Simulation summary

compound & space group & method & density of states within about 0.2 eV of the Fermi level [states/eV per atom] \\
\hline
Fe2Hf3Si4 & C2/m & OFR2 & 0.474 \\